Within r²SCAN, an O atom (bonded to 1 Ga and 3 Zn; 2.99 Å from the defect) at an O vacancy with one H 3.2 Å away (charge -1; as H on metal; the missing O was bonded to 1 In, 1 Ga and 2 Zn; the metals nearest to the vacant site are Ga at 1.5 Å, In at 1.9 Å, Zn at 2.2 Å, In at 3.0 Å and In at 3.6 Å) in a-In–Ga–Zn–O with cation ratio In:Ga:Zn = 2:1:2 (remark: such values missed their lab check; a learned potential made the glass; metals trap two of the electrons, and in HSE06 such forms are almost never as stable as charge +1) is found to have a quadrupole coupling C_Q of ¹⁷O of -3.89 MHz and a field-gradient asymmetry η of 0.68.

Within LAK on r2SCAN geometries, an O atom (bonded to 3 In; 2.86 Å from the defect) at an O vacancy holding one H (charge +1; as H on metal; the missing O was bonded to 2 In, 1 Ga and 1 Zn; nearest metals Ga at 2.1 Å, In at 2.2 Å, Zn at 2.3 Å, In at 2.9 Å and Ga at 3.5 Å) in a-In–Ga–Zn–O with cation ratio In:Ga:Zn = 2:3:1 (remark: such values missed their lab check; a learned potential made the glass) is found to have a quadrupole coupling C_Q of ¹⁷O of 4.61 MHz.

An O atom (bonded to 4 Ga; 3.82 Å from the defect) at interstitial H (charge +1; as a hydroxyl; nearest metals Ga at 2.4 Å, Ga at 2.5 Å, Ga at 2.8 Å, Ga at 3.0 Å and Ga at 3.1 Å) in amorphous Ga2O3 was studied in r²SCAN (remark: such values missed their lab check; a learned potential made the glass; includes a lasting rearrangement of the glass), where its quadrupole coupling C_Q of ¹⁷O equals -3.63 MHz and its field-gradient asymmetry η equals 0.62.

An O atom (bonded to 2 Ga and 1 Zn; 3.24 Å from the defect) at interstitial H (charge +1; as a hydroxyl; nearest metals Ga at 2.4 Å, Zn at 2.6 Å, Zn at 2.6 Å, Ga at 2.6 Å and Zn at 2.7 Å) in amorphous oxide of Ga and Zn in the atomic ratio 1:1 was studied in LAK on r2SCAN geometries (remark: such values missed their lab check; a learned potential made the glass), where its quadrupole coupling C_Q of ¹⁷O equals 4.98 MHz.

Within LAK on r2SCAN geometries, an O atom (bonded to 1 Ga and 2 Zn; 2.77 Å from the defect) at interstitial H (charge +1; as a hydroxyl; nearest metals Zn at 2.4 Å, Zn at 2.4 Å, Zn at 2.4 Å, Ga at 2.6 Å and Zn at 2.8 Å) in amorphous Ga-Zn oxide (Ga:Zn = 1:2) (remark: such values missed their lab check; a learned potential made the glass; includes a lasting rearrangement of the glass) is found to have a quadrupole coupling C_Q of ¹⁷O of 4.92 MHz.

Within HSE06 on r2SCAN geometries, an O atom (bonded to 3 In; 3.26 Å from the defect) at interstitial H (charge +1; as a hydroxyl; nearest metals Ga at 2.3 Å, In at 2.6 Å, In at 2.8 Å, Ga at 3.1 Å and In at 3.2 Å) in amorphous In-Ga-Zn oxide (In:Ga:Zn = 2:1:1) (remark: such values missed their lab check; a learned potential made the glass; includes a lasting rearrangement of the glass) is found to have a quadrupole coupling C_Q of ¹⁷O of 4.90 MHz.

Within HSE06 on r2SCAN geometries, an O atom (bonded to 2 Ga and 1 Zn; 2.65 Å from the defect) at interstitial H (charge +1; as a hydroxyl; nearest metals Ga at 2.4 Å, In at 2.5 Å, Zn at 2.6 Å, Zn at 2.7 Å and In at 3.2 Å) in a-In–Ga–Zn–O with cation ratio In:Ga:Zn = 2:1:3 (remark: such values missed their lab check; a learned potential made the glass; includes a lasting rearrangement of the glass) is found to have a quadrupole coupling C_Q of ¹⁷O of 4.09 MHz.

An O atom (bonded to 3 In and 1 Zn; 3.78 Å from the defect) at interstitial H (charge +1; as a hydroxyl; nearest metals Zn at 2.5 Å, Zn at 2.5 Å, In at 2.7 Å, In at 3.0 Å and In at 3.0 Å) in amorphous oxide of In and Zn in the atomic ratio 1:1 was studied in LAK on r2SCAN geometries (remark: such values missed their lab check; a learned potential made the glass), where its quadrupole coupling C_Q of ¹⁷O equals 3.52 MHz.

An O atom (bonded to 2 In and 1 Ga at 1.83 to 2.13 Å) in amorphous In-Ga oxide (In:Ga = 1:1) (defect-free, quenched sample 6) was studied in LAK on r2SCAN geometries (remark: such values missed their lab check; a learned potential made the glass), where its quadrupole coupling C_Q of ¹⁷O equals 3.90 MHz.

An O atom (bonded to 1 In and 2 Ga; 2.84 Å from the defect) at an O vacancy holding two H (charge +2; as one H on metal and a hydroxyl; the missing O was bonded to 4 In; nearest metals In at 2.1 Å, In at 2.3 Å, In at 2.3 Å, In at 2.6 Å and Ga at 3.5 Å) in amorphous In-Ga-Zn oxide (In:Ga:Zn = 3:1:2) was studied in HSE06 on r2SCAN geometries (remark: such values missed their lab check; a learned potential made the glass), where its quadrupole coupling C_Q of ¹⁷O equals 5.17 MHz.

An O atom (bonded to 1 In and 2 Zn; 2.97 Å from the defect) at interstitial H (charge -1; as H on metal; nearest metals In at 1.8 Å, In at 1.9 Å, Zn at 2.9 Å, In at 3.0 Å and In at 3.2 Å) in amorphous oxide of In and Zn in the atomic ratio 2:1 was studied in LAK on r2SCAN geometries (remark: such values missed their lab check; a learned potential made the glass; usually not the lowest form at this charge), where its quadrupole coupling C_Q of ¹⁷O equals 4.46 MHz.

An O atom (bonded to 1 In and 2 Ga at 1.84 to 2.11 Å) in amorphous oxide of In and Ga in the atomic ratio 1:5 (no defects, quench #5) was studied in r2SCAN with semicore states (remark: such values missed their lab check; a learned potential made the glass), where its quadrupole coupling C_Q of ¹⁷O equals 4.13 MHz.

Within HSE06 on r2SCAN geometries, an O atom (of a hydroxyl; neighbours Zn at 2.02 Å (which has 4 O), Zn at 2.10 Å (4 O), Zn at 2.10 Å (4 O); H at 0.968 Å; 0.97 Å from the defect) at an O vacancy holding two H (charge +2; as one H on metal and a hydroxyl; the missing O was bonded to 1 Ga and 3 Zn; nearest metals Ga at 1.8 Å, Zn at 1.9 Å, Zn at 2.5 Å, Ga at 3.2 Å and Zn at 3.2 Å) in amorphous Ga-Zn oxide (Ga:Zn = 1:5) (remark: such values missed their lab check; a learned potential made the glass) is found to have a quadrupole coupling C_Q of ¹⁷O of -6.80 MHz and a field-gradient asymmetry η of 0.40.

Within LAK on r2SCAN geometries, an O atom (bonded to 2 Ga and 1 Zn; 3.21 Å from the defect) at an O vacancy (charge +2; the missing O was bonded to 2 Ga and 1 Zn; nearest metals Ga at 2.1 Å, Zn at 2.1 Å, Ga at 2.5 Å, Zn at 2.8 Å and Ga at 3.1 Å) in amorphous oxide of Ga and Zn in the atomic ratio 2:1 (remark: such values missed their lab check; a learned potential made the glass; includes a lasting rearrangement of the glass) is found to have a quadrupole coupling C_Q of ¹⁷O of 4.78 MHz.

An O atom (neighbours In at 2.10 Å (which has 6 O), In at 2.16 Å (5 O), In at 2.17 Å (6 O); 3.9 Å from the defect) at an O vacancy holding one H (charge -1; as H on metal; the missing O was bonded to 1 In and 3 Zn; nearest metals Zn at 1.9 Å, Zn at 2.1 Å, In at 2.3 Å, Zn at 2.4 Å and Zn at 2.8 Å) in amorphous oxide of In and Zn in the atomic ratio 1:2 was studied in r²SCAN (remark: such values missed their lab check; a learned potential made the glass; it may ionize in a larger cell; metals trap two of the electrons, and in HSE06 such forms are almost never as stable as charge +1; the sign means little, as η is near 1), where its quadrupole coupling C_Q of ¹⁷O equals -3.54 MHz and its field-gradient asymmetry η equals 0.93.

Within LAK on r2SCAN geometries, an O atom (bonded to 3 Ga; 2.80 Å from the defect) at an O vacancy with one H 2.1 Å away (charge -1; as H on metal; the missing O was bonded to 3 Ga; the metals nearest to the vacant site are Ga at 1.5 Å, Ga at 1.7 Å, Ga at 2.5 Å, Ga at 3.5 Å and Zn at 3.5 Å) in amorphous oxide of Ga and Zn in the atomic ratio 5:1 (remark: such values missed their lab check; a learned potential made the glass; metals trap two of the electrons) is found to have a quadrupole coupling C_Q of ¹⁷O of 3.88 MHz.

Within HSE06 on r2SCAN geometries, an O atom (bonded to 1 In and 2 Ga; 3.87 Å from the defect) at interstitial H (charge -1; as a hydroxyl; nearest metals Ga at 2.3 Å, Ga at 2.4 Å, Ga at 2.6 Å, Ga at 3.0 Å and In at 3.3 Å) in amorphous In-Ga oxide (In:Ga = 1:2) (remark: such values missed their lab check; a learned potential made the glass; metals trap two of the electrons, and in HSE06 such forms are almost never as stable as charge +1) is found to have a quadrupole coupling C_Q of ¹⁷O of 4.67 MHz.

Within r²SCAN, an O atom (bonded to 2 In and 1 Zn; 3.33 Å from the defect) at an O vacancy (charge +2; the missing O was bonded to 4 Zn; nearest metals Zn at 2.5 Å, Zn at 2.6 Å, Zn at 2.6 Å, Zn at 2.9 Å and Zn at 3.0 Å) in amorphous In-Ga-Zn oxide (In:Ga:Zn = 5:1:6) (remark: such values missed their lab check; a learned potential made the glass) is found to have a quadrupole coupling C_Q of ¹⁷O of 4.85 MHz and a field-gradient asymmetry η of 0.87.

Within LAK on r2SCAN geometries, an O atom (bonded to 3 In and 1 Ga at 1.90 to 2.36 Å) in amorphous In-Ga-Zn oxide (In:Ga:Zn = 3:2:1) (defect-free, quenched sample 4) (remark: such values missed their lab check; a learned potential made the glass) is found to have a quadrupole coupling C_Q of ¹⁷O of -1.89 MHz.

Within LAK on r2SCAN geometries, an O atom (bonded to 1 In, 1 Ga and 1 Zn; 2.79 Å from the defect) at an O vacancy with one H 2.2 Å away (charge -1; as H on metal; the missing O was bonded to 1 Ga and 2 Zn; the metals nearest to the vacant site are Zn at 1.6 Å, Ga at 1.7 Å, Zn at 1.7 Å, Zn at 2.7 Å and Zn at 3.3 Å) in amorphous InGaZnO4 (remark: such values missed their lab check; a learned potential made the glass; it may ionize in a larger cell; metals trap two of the electrons, and in HSE06 such forms are almost never as stable as charge +1) is found to have a quadrupole coupling C_Q of ¹⁷O of 3.71 MHz.

An O atom (bonded to 1 In, 1 Ga and 1 Zn; 3.35 Å from the defect) at an O vacancy holding two H (charge 0; as two H on metals; the missing O was bonded to 1 In, 1 Ga and 2 Zn; nearest metals Zn at 1.9 Å, Zn at 2.0 Å, In at 2.2 Å, Ga at 2.3 Å and Ga at 3.6 Å) in a-In–Ga–Zn–O with cation ratio In:Ga:Zn = 1:4:1 was studied in r²SCAN (remark: such values missed their lab check; a learned potential made the glass; includes a lasting rearrangement of the glass), where its quadrupole coupling C_Q of ¹⁷O equals 5.81 MHz and its field-gradient asymmetry η equals 0.25.

An O atom (bonded to 1 Ga and 3 Zn; 3.50 Å from the defect) at an O vacancy (charge +2; the missing O was bonded to 4 Zn; nearest metals Zn at 2.4 Å, Zn at 2.8 Å, Zn at 3.0 Å, Zn at 3.1 Å and Ga at 3.6 Å) in amorphous In-Ga-Zn oxide (In:Ga:Zn = 1:3:6) was studied in HSE06 on r2SCAN geometries (remark: such values missed their lab check; a learned potential made the glass; includes a lasting rearrangement of the glass), where its quadrupole coupling C_Q of ¹⁷O equals -2.65 MHz.

Within LAK on r2SCAN geometries, an O atom (bonded to 1 In and 2 Zn; 3.75 Å from the defect) at an O vacancy (charge 0; the missing O was bonded to 4 Zn; nearest metals Zn at 1.7 Å, Zn at 1.7 Å, Zn at 1.8 Å, Zn at 2.4 Å and Zn at 3.2 Å) in amorphous oxide of In and Zn in the atomic ratio 1:5 (remark: such values missed their lab check; a learned potential made the glass) is found to have a quadrupole coupling C_Q of ¹⁷O of -3.63 MHz.

An O atom (bonded to 2 In and 1 Ga at 1.98 to 2.14 Å) in amorphous In-Ga-Zn oxide (In:Ga:Zn = 3:1:1) (defect-free, quenched sample 5) was studied in r2SCAN with semicore states (remark: such values missed their lab check; a learned potential made the glass), where its quadrupole coupling C_Q of ¹⁷O equals 5.55 MHz.

An O atom (bonded to 2 In and 2 Zn; 3.69 Å from the defect) at interstitial H (charge -1; as H on metal; nearest metals Ga at 1.7 Å, Zn at 1.8 Å, Zn at 2.3 Å, Ga at 2.4 Å and Ga at 3.5 Å) in amorphous In-Ga-Zn oxide (In:Ga:Zn = 1:1:2) was studied in r²SCAN (remark: such values missed their lab check; a learned potential made the glass; usually not the lowest form at this charge), where its quadrupole coupling C_Q of ¹⁷O equals 1.88 MHz and its field-gradient asymmetry η equals 0.64.

An O atom (bonded to 3 In and 1 Zn; 3.65 Å from the defect) at an O vacancy holding one H (charge +1; as H on metal; the missing O was bonded to 1 In and 3 Zn; nearest metals In at 1.8 Å, Zn at 2.1 Å, Zn at 2.2 Å, Zn at 2.2 Å and In at 3.3 Å) in amorphous oxide of In and Zn in the atomic ratio 1:3 was studied in LAK on r2SCAN geometries (remark: such values missed their lab check; a learned potential made the glass), where its quadrupole coupling C_Q of ¹⁷O equals -2.11 MHz.

Within r²SCAN, an O atom (bonded to 3 In and 1 Ga; 2.77 Å from the defect) at an O vacancy holding one H (charge -1; as H on metal; the missing O was bonded to 3 In and 1 Ga; nearest metals In at 2.1 Å, In at 2.2 Å, Ga at 2.5 Å, In at 2.7 Å and In at 3.6 Å) in amorphous oxide of In and Ga in the atomic ratio 3:1 (remark: such values missed their lab check; a learned potential made the glass; it may ionize in a larger cell; metals trap two of the electrons, and in HSE06 such forms are almost never as stable as charge +1) is found to have a quadrupole coupling C_Q of ¹⁷O of 3.99 MHz and a field-gradient asymmetry η of 0.70.

An O atom (neighbours Zn at 1.97 Å (which has 4 O), In at 2.23 Å (5 O), In at 2.27 Å (5 O), In at 2.33 Å (6 O); 2.8 Å from the defect) at interstitial H (charge -1; as H on metal; nearest metals In at 1.7 Å, In at 1.8 Å, In at 2.7 Å, Zn at 3.4 Å and Zn at 3.6 Å) in amorphous In-Zn oxide (In:Zn = 5:1) was studied in HSE06 on r2SCAN geometries (remark: such values missed their lab check; a learned potential made the glass; usually not the lowest form at this charge; the sign means little, as η is near 1), where its quadrupole coupling C_Q of ¹⁷O equals 1.54 MHz and its field-gradient asymmetry η equals 0.93.

An O atom (bonded to 2 Ga and 1 Zn; to 2 Ga and 2 Zn without the defect; 3.31 Å from the defect) at an O vacancy holding one H (charge +1; as H on metal; the missing O was bonded to 1 In, 1 Ga and 1 Zn; nearest metals Ga at 1.8 Å, Zn at 2.3 Å, In at 2.6 Å, Ga at 3.2 Å and Zn at 3.3 Å) in a-In–Ga–Zn–O with cation ratio In:Ga:Zn = 1:2:1 was studied in HSE06 on r2SCAN geometries (remark: such values missed their lab check; a learned potential made the glass), where its quadrupole coupling C_Q of ¹⁷O equals 4.89 MHz.

An O atom (bonded to 3 In and 1 Ga at 1.92 to 2.29 Å) in amorphous oxide of In and Ga in the atomic ratio 2:1 (no defects, quench #5) was studied in LAK on r2SCAN geometries (remark: such values missed their lab check; a learned potential made the glass), where its quadrupole coupling C_Q of ¹⁷O equals -2.86 MHz.

An O atom (bonded to 2 In and 1 Ga; 3.33 Å from the defect) at an O vacancy (charge +2; the missing O was bonded to 3 In and 1 Ga; nearest metals Ga at 2.3 Å, In at 2.6 Å, In at 2.6 Å, In at 2.6 Å and Zn at 2.7 Å) in a-In–Ga–Zn–O with cation ratio In:Ga:Zn = 4:1:1 was studied in r²SCAN (remark: such values missed their lab check; a learned potential made the glass), where its quadrupole coupling C_Q of ¹⁷O equals 4.47 MHz and its field-gradient asymmetry η equals 0.34.